Formula & Space group & Functional & Calculated bandgap [eV] \\
\hline
NiGeWO$_{6}$ & Pbcn & r²SCAN+U & 2.71 \\
Zr$_{3}$C & P$\bar{3}$m1 & DFT (r2SCAN) & 0.00 \\